Simulation summary

Formula; Symmetry; Method; Result
C9H7Sb3; P-1, No. 2; DFT (LDA); density of states within about 0.4 eV of the Fermi level 0.118 states/eV per atom
ordered In0.5Ga0.5Se; P4/mmm, No. 123; DFT-PBEsol; "density of states within about 0.2 eV of the Fermi level 0.395 states/eV per atom; mean Fermi velocity 8.118 10⁵ m/s; shear modulus (Hill average) 20.49 GPa; Young's modulus (Hill average) 55.29 GPa; elastic constant C11 81.87 GPa; elastic constant C12 44.12 GPa"